At the HISS level, near-interface N_O in an a-Al2O3/a-InGaZnO4 stack (d_int = 2.7 Å (in a-InGaZnO4, from interface #2)) (remark: one site in one model; the glass itself may hold the carrier; the defect moves or rebonds away from this site; includes a wider rearrangement of the stack; an unsure charge correction; the same calculation in HSE06 missed its lab check) shows an Et − Ev (+4/-1), a-InGaZnO4 of 2.65 eV.

According to TASK, Ga on Si's site near the interface of amorphous SiO2 on amorphous InGaZnO4 (5.7 Å into the amorphous SiO2 from interface 2, at a site bonded to 4 O) (remark: one site in one model; a metastable level in HSE06; involves a charge at which the stack's own anions bond to each other; the same calculation in HSE06 missed its lab check) has an Et − Ev (+1/0), a-InGaZnO4 of 0.23 eV.

According to HSE, W substituting for Ga, with H added, near the a-HfO2/a-InGaZnO4 interface (d_int = 1.4 Å (in a-InGaZnO4, from interface #1)) (remark: one site in one model; one charge is only metastable; includes a wider rearrangement of the stack; not checked against measurements) has an Et − Ev (+2/+1), a-InGaZnO4 of 3.97 eV and an Et − Ev (+2/0), a-InGaZnO4 of 3.83 eV.